Calculated properties

Compound  Space group  Case  expt.  Functional  Remark  Result
silver gold sulfide (Ag₃AuS₂)  R32  -  -  SG4  -  B0 53 GPa
magnesium lanthanum oxide (MgLa₃O)  Pm-3m  at 0.5 GPa  -  LDA  -  DOS within ~0.2 eV of EF 0.797 states/eV per atom
CAl4Cl6O  R3m  at 0.5 GPa  -  rVV10  -  average volume per atom 25.2 Å³ per atom
HgB2C8N8  P-3m1  on the lattice of ZnB2C8N8  -  r²SCAN+D3(BJ)  -  Hill shear modulus 5.43 GPa; Hill-averaged Young's modulus 15.42 GPa; elastic constant C11 36.36 GPa; elastic constant C12 26.66 GPa; elastic constant C13 27.37 GPa
CaLa2TiP4  P2/m  -  -  r²SCAN  -  formation energy from the elements -1.40 eV atom⁻¹
Al₃AsS₃  Cm  -  -  sX-LDA  -  calculated E_gap 1.88 eV
purple plague (AuAl2)  Fm-3m  +1% uniaxial strain along [110]  -  TM  -  DOS within ~0.2 eV of EF 0.303 states/eV per atom; mean magnitude of the group velocity on the Fermi surface 10.82 10⁵ m/s; E_strain 0.432 meV per atom; applied uniaxial stress (σ > 0 for tension) 0.882 GPa
Zn2InP2  I4/mmm  -  -  PET-OMAD-S (machine-learned potential)  -  average volume per atom 18.2 Å³ per atom
K₂MgCl₂Br₂  I4/mmm  -  -  PBEsol  -  average volume per atom 28.3 Å³ per atom
scandium aluminum oxide (Sc₃AlO₆)  R3  -  -  G0W0+BSE  -  ground-state direct-exciton binding energy 0.905 eV; lowest bright exciton energy 6.059 eV; strong-absorption onset (α = 10 μm⁻¹) 5.997 eV; R at 589 nm 11.88 %; optical constant n at 589 nm 2.052
PN2Cl5  P1  at 1.5 GPa  -  r²SCAN+D3(BJ)  -  hole conductivity effective mass (directional harmonic mean) 3.024 m_e
Ni₂Pd₄Cu₃Sn₃ intermetallic  P3m1  at 4 GPa  -  r²SCAN  -  DOS within ~0.4 eV of EF 0.444 states/eV per atom
strontium lead telluride (SrPb₅Te₆)  C2/m  -  -  HSE06  -  calculated smallest direct gap 1.570 eV; hole conductivity effective mass (directional harmonic mean) 0.219 m_e
Ir2Pb5  C2/c  -  -  PET-OMat-S (machine-learned potential)  -  average volume per atom 25.2 Å³ per atom
MnIrCoAl intermetallic  P4/nmm  -  -  HSE06  -  calculated E_gap 0.00 eV
VInSbF₆  P3  spins up-up-down  -  r²SCAN+rVV10  -  largest atomic spin magnetic moment 2.659 Bohr magnetons; energy relative to the ferromagnetically initialized solution -0.329 meV per V atom
Ti₂VW₃ intermetallic  P4/mmm  -  -  MACE-MPA-0 (machine-learned potential)  -  Hill shear modulus 43.98 GPa; Hill-averaged Young's modulus 122.0 GPa; elastic constant C11 260.4 GPa; elastic constant C12 150.8 GPa; elastic constant C13 142.4 GPa; elastic constant C33 232.1 GPa
TiNb2Ru4Al  R3m  R3m order with 25% unlike pairs  -  HSE06  -  DOS within ~0.4 eV of EF 0.366 states/eV per atom
BaCaHf2O6  Fm-3m  -  -  r²SCAN+rVV10  -  average volume per atom 14.0 Å³ per atom
titanium oxide (TiO₂)  P6₃/mmc  -  TiO2 (phase not stated): band gap = 3.05 eV (at T above 800 K)  r²SCAN  -  calculated E_gap 3.77 eV
YGaCl6  R-3  -  -  LMBJ  doubtful  hole conductivity effective mass (directional harmonic mean) 3.158 m_e
NbSeS  P-3m1  P-3m1 order with 38% unlike pairs  -  r²SCAN+D3(BJ)  -  DOS within ~0.4 eV of EF 0.532 states/eV per atom; configurational energy relative to the ordered P-3m1 structure containing 25% unlike pairs -1.278 meV per atom
ordered InSb₀.₅As₀.₅  P-6m2  at 4 GPa  -  r²SCAN  -  lattice parameter a 4.013 Å; lattice constant c 21.05 Å; ρ 7.233 g/cm³; mean NN distance 2.869 Å; shortest center-to-vertex distance in the As coordination polyhedron 2.789 Å; longest As–neighbour distance in the first coordination sphere 2.872 Å
Zr₃TaPt₄Pd₈ intermetallic  I4/mmm  -  -  r²SCAN  -  ρ 13.61 g/cm³; mean NN distance 2.778 Å; lattice parameter a 7.924 Å; lattice constant c 8.108 Å; avg. NN distance at the Ta site (12 neighbors) 2.798 Å
Ruddlesden-Popper Sr₂MoO₄  -  +3.6% shear strain between [110] and [001]  -  PBEsol  -  DOS within ~0.2 eV of EF 0.359 states/eV per atom; E_strain 3.406 meV per atom; shear stress 2.189 GPa
rubidium chromium telluride (Rb₃CrTe₄)  I-43m  -  -  N12  -  formation energy from the elements -0.47 eV atom⁻¹
iron cobalt silicide (FeCo₂Si)  P4/mmm  -  -  PBEsol  without LO-TO splitting  highest-frequency Γ mode without LO–TO splitting 346 1/cm
Sn  P63/mmc  -  Sn (I41/amd): Vickers hardness = 5 kgf/mm² (typical value), transverse speed of sound = 1.67 km/s (293 K, isotropic solid); Sn (phase not stated): longitudinal speed of sound = 3.32 km/s (bulk (plate) velocity); Sn (tetragonal, I41/amd): Poisson's ratio = 0.33 (298 K); Sn (white, I41/amd): Debye temperature = 195 K  GFN1-xTB (tight binding)  -  elastic constant C44 17.01 GPa; isotropic Poisson ratio (VRH) 0.354; calculated Vickers hardness (empirical relation) 2.840 GPa; longitudinal wave velocity of the polycrystalline aggregate 3.817 km/s; aggregate shear-wave velocity VS 1.814 km/s; Debye temperature from elastic constants 186.6 K
InSH  Pm  +1% uniaxial strain along [001]  -  r²SCAN+D3(BJ)  -  average volume per atom 22.3 Å³ per atom
La2Al  Pnma  on the lattice of La2Pt  -  mBEEF  -  calculated E_gap 0.00 eV
AgFe₂SbTe₄  Ama2  -  -  PBEsol  not the ground state  DOS within ~0.4 eV of EF 0.950 states/eV per atom; spin polarization P close to the Fermi level -48.60 %; largest atomic spin magnetic moment 2.554 Bohr magnetons; relative energy vs. I-42m ordering -4.176 meV per atom
Sr2HfZrSb4  P2/m  -  -  r²SCAN  -  DOS within ~0.2 eV of EF 0.168 states/eV per atom